Simulation summary

IrCo₄Pt [No. 164] by PET-OMat-S (machine-learned potential) => bulk modulus 215 GPa
orthorhombic ruthenium diboride, Ga on the B site, doped with 6.25% gallium by revTPSS => mean density of states in a window of roughly ±0.4 eV centred on EF 0.261 states/eV per atom
Ir₂CoZn(110) surface [No. 99], film thickness 5.7 Å by GGA-PBEsol => mean density of states in a window of roughly ±0.2 eV centred on EF 1.293 states/eV per atom, spin polarization P close to the Fermi level -19.05 %, largest local magnetic moment (spin contribution) 1.470 μ_B
Ag2HgSiSe3Te [Cm], Sb substituting for Se (site 2 of 2), 1 in 12 by r²SCAN => calculated energy gap between occupied and unoccupied states 0.000 eV
HfZr₃O₈ [No. 21], Y on the Zr site (site 1 of 2), 1/12 substitution by HSE (remark: doubtful: the run may have ended in a false, metastable or unconverged electronic or spin state) => calculated largest energy gap near the Fermi level 5.283 eV, calculated energy gap between occupied and unoccupied states 0.000 eV, largest local magnetic moment (spin contribution) 0.159 μ_B
Ca₄PbGeO₈ [No. 65] by PBEsol+D3(BJ) => effective mass of electrons 0.43 m_e
VMnAl₂ [No. 123], neutral Al antisite on the vanadium site, 32 atoms per supercell by r²SCAN (remark: doubtful) => mean density of states in a window of roughly ±0.4 eV centred on EF 0.492 states/eV per atom, spin polarization P close to the Fermi level -22.72 %, total magnetization of the cell 24.44 μ_B, largest local magnetic moment (spin contribution) 3.096 μ_B
MgCdSSe [Cm], neutral O interstitial, 36-atom cell, from the pure elements by mBEEF (remark: doubtful: it includes the strain energy of another functional's geometry) => ΔEf -1.03 eV